amorphous SiO_x network with stoichiometry x = 1.5 (represented by Si<sub>44</sub>O<sub>66</sub>), reaction Si-O + HCl → Si-Cl + H-O of one molecule with one Si-O bond, for cleavage of one representative 1.63 Å bond between the attacked Si, bound to 3 O and 1 Si, and the leaving O, bridging 2 Si at 146° by transition-state theory on r2SCAN+rVV10 (remark: not checked against measurements; the glass is a bond-switching model; rough, as the saddle's unstable mode wasn't resolved; the attacked bond doesn't fully break; no tunnelling or back reaction) -> log10(A/s⁻¹) at 900 °C (ZPE term included in A) 12.3
gaseous CoEt(CO)4⁻, doublet, rearranged, anion of: tetracarbonyl(ethyl)cobalt by ωB97X-D3(BJ) -> Hirshfeld partial charge on cobalt -0.10 e, Hirshfeld spin density on Co 0.65
Mo_4 cluster on the clean m-WO<sub>3</sub>(001) surface, no reaction with the surface by DFT (PBEsol) (remark: the same calculation in r2SCAN+rVV10 missed its lab check; an atom lies within the surface; may include a change of the surface itself; the two forms lie at unlike depths, so it's no preference of shape) -> energy of the heaped or upright form relative to the flat-lying form 0.76 eV
otherwise bare GaP(110) surface, reaction CH3* + H* → CH4(g) (recombinative desorption) at two top atoms that face each other across a trough (Ga-CH3 and P-H), 1.25 nm² supercell by rev-vdW-DF2//r2SCAN+rVV10 (remark: r2SCAN+rVV10 missed its lab check on barriers) -> activation energy 1.23 eV, E<sub>a</sub>,rev (from adsorbed products) 1.70 eV
SiH<sub>3</sub>CH<sub>3</sub>(ads) → SiH<sub>2</sub>CH<sub>3</sub>(ads) + H(ads) on iPr-dad-precovered (0.6 nm⁻²) Ni/Si-terminated NiSi(111), 1.54 nm² cell, iPr-dad: 1,4-diisopropyl-1,4-diazabutadiene by r2SCAN+rVV10//rev-vdW-DF2 (remark: the same calculation in rev-vdW-DF2 missed its lab check on clean surfaces' barriers; an adsorbed state may be short-lived; the saddle is mainly another motion than the bond's breaking) -> E<sub>a</sub> from the adsorbed reactant 0.16 eV
amorphous InGaZnO_x (In/Ga/Zn molar ratio 5/1/6), In atom (neighbours O at 2.04, 2.09, 2.14, 2.16 and 2.29 Å; nearest metal In at 3.07 Å; 2.15 Å from the defect) at an O vacancy (charge +2; the missing O was bonded to 3 In; nearest metals In at 2.1 Å, In at 2.3 Å, In at 2.4 Å, In at 3.0 Å and In at 3.2 Å) by r2SCAN ΔSCF (remark: not checked against measurements; a learned potential made the glass; without the cell's charged background, about 0.2 eV higher per unit of positive charge) -> In 3d core-level binding energy shift relative to the In average in the defect-free film 0.18 eV
cristobalite-like germanium diselenide (I-42d), interstitial Ti atom, chemical potentials referenced to the elemental phases by r2SCAN+rVV10 with HSE06 band edges (remark: a lower state may be missing; not checked against measurements) -> midgap formation energy -0.34 eV, stable charge state q at midgap E<sub>F</sub> 1 e
gas-phase RhH<sub>2</sub>Cl···BH<sub>3</sub> adduct formed prior to ligand exchange to RhH<sub>3</sub> and BH<sub>2</sub>Cl, spin singlet by ωB97X-D3(BJ) -> boron–chlorine distance for the bond that the reaction forms 4.09 Å, Mayer bond order of the B–Cl bond formed in the reaction 0.05
bare (110) surface of RuAl, ordered monolayer of the phosphonic acid C12H27O3P (R-PO(OH)2 → RPO3H* + ½ H2, R = dodecyl), coverage 3.19 molecules nm⁻², 2 per surface cell by rev-vdW-DF2 (remark: this kind of calculation missed its lab check; r2SCAN+rVV10's magnetism here may be an artefact; such changes were mostly too negative) -> coating-induced work function change -1.40 eV
amorphous Ta<sub>2</sub>O<sub>5</sub> with 4.7 OH/nm², reaction O-H* + Ta(NtBu)(NEt2)3 → O-Ta(NtBu)(NEt2)2* + HNEt2 (first ligand exchange), 1.27 nm² surface cell by RPBE//r2SCAN+rVV10 (remark: not checked against measurements; one patch of a glass that a learned potential made) -> adsorption energy of the reactant before it reacts (negative values mean binding) 0.53 eV, energy of reaction between isolated reactants and isolated products -1.04 eV, reaction energy from separated reactants to separated products, best site found -0.42 eV, reaction energy from separated reactants to adsorbed products, before desorption -0.22 eV, energy of desorption of the gaseous product -0.82 eV
bare monoclinic ZrO<sub>2</sub>(001) substrate, ordered monolayer of the thiol C8H18S (R-SH → RS* + H*, R = octyl, H* on a surface anion), coverage 2.48 molecules nm⁻², 2 per surface cell by optB88-vdW on rev-vdW-DF2 geometries (remark: this kind of calculation missed its lab check; such changes were mostly too negative; the surface may rebuild to a lower form; includes a rearrangement of the surface) -> vacuum level shift ΔE<sub>vac</sub> on coating, excluding band bending -0.67 eV
gaseous Co(NO), name: nitrosylcobalt by binary-encounter-Bethe (BEB) theory on Hartree-Fock orbitals with an ωB97M-V threshold (remark: not checked against measurements; its ionization threshold is unsure; Hartree-Fock's electronic state differs from DFT's, so it's rougher; a ground state's spin is unsure; spin-contaminated; lacks the spin-orbit correction) -> peak electron-impact total ionization cross section (TICS) 6.86 Å²
initially clean GaAs(110) after adsorption of 8.9 Cl atoms per nm², removal of one surface atom as GaCl3(g), 1.35 nm² surface cell by r2SCAN+rVV10 (remark: not checked against measurements; a rebuilt layer, which a real surface needn't reach; an upper bound) -> energy cost of removal at the easiest site found, with any ligands abstracted from the surface 0.75 eV
α-alumina (R-3c), complex formed by a Zn-for-Al substitution and a C-for-Al substitution, charge +3, spin 3/2, about C3 symmetry, nucleus: O with 4 Al at 1.83 to 2.04 Å, 2.72 Å from the atom with the most spin, mean of 3 alike by HSE06 hybrid DFT (remark: a state with opposed spins is lower; the ground state is unsure) -> ¹⁷O A-tensor eigenvalue of smallest magnitude 0.00 MHz, ¹⁷O HFC principal value A<sub>ii</sub> (second largest in magnitude) 0.66 MHz, ¹⁷O A-tensor eigenvalue of largest magnitude -4.07 MHz, core-polarization contribution to the ¹⁷O isotropic hyperfine coupling constant 1.29 MHz
α-quartz SiO2 (P3221), S on O's site next to Sn on Si's site, charge +3, spin 1/2, about C1 symmetry, nucleus: S with 2 O at 1.55 Å, part of the defect and with the most spin by r2SCAN on HSE06 geometries -> net spin within the atom's Voronoi cell 0.619 electrons
As<sub>2</sub>Se<sub>3</sub> with an amorphous structure, reaction As-Se + HF → As-F + H-Se of one molecule with one As-Se bond, site selected as typical, As–Se distance 2.41 Å, first shell of 3 Se for the attacked As and 2 As for the leaving Se, As–Se–As = 94° by r2SCAN+rVV10 (remark: a learned potential made the glass) -> ΔE<sub>ZPE</sub> (free gas + empty glass → pre-reactive complex) 0.04 eV, ΔE<sub>ZPE</sub> for the reaction (starting from the free gas and the empty glass) -0.02 eV